Calculated properties

| Compound | Space group | System | Method | Remark | Result |
|---|---|---|---|---|---|
| Ti6In2N | P-3m1 | (10-10) surface, 15.3 Å film | LDA | - | electron work function 4.33 eV |
| Y₃NiGa₃Sn₂ | No. 189 | (101̄0) facet, 18.7 Å film | HSE | - | electron work function 3.45 eV |
| VNi₆Ge₆ | No. 191 | (101̄1) facet, 11.3 Å film | GGA-PBEsol | - | electron work function 4.85 eV |
| NbSi₂C₃ | No. 44 | (100) facet, 9.4 Å film | vdW-DF-cx | - | average DOS within approximately ±0.2 eV of the Fermi level 0.326 states/eV per atom |
| YNb2Ru3 | P4/mmm | - | HSE | - | average DOS within approximately ±0.2 eV of the Fermi level 0.582 states/eV per atom |
| Sb2SnSe5 | P1 | neutral Se vacancy (site 1 of 5), 32-atom cell | r²SCANh | - | computed largest gap near EF 1.592 eV; computed E_gap (HOMO-LUMO) 1.592 eV |
| KCoCl3 | P63/mmc | (10-10) surface, 5.9 Å film | SCAN+rVV10 | - | magnetization M 0.60 μ_B/atom |
| CoAl₆Si₂ | No. 157 | neutral Va_Al (12-fold site), 27-atom cell, from the pure elements | r²SCAN+rVV10 | doubtful: it includes the strain energy of another functional's geometry | energy of formation 1.73 eV |
| Ca₆VSO₇ | No. 216 | - | HSE | - | magnetization M 0.07 μ_B/atom |
| La₃Pt₂In₃ | No. 189 | - | AM05 | - | average DOS within approximately ±0.2 eV of the Fermi level 0.722 states/eV per atom |
| HfTeSe₄ | - | sheet | optPBE-vdW | - | ionisation energy 5.84 eV |
| MgY₂Sc | - | (110) film, about 7 Å thick | GGA-PBEsol | - | average DOS within approximately ±0.2 eV of the Fermi level 1.950 states/eV per atom |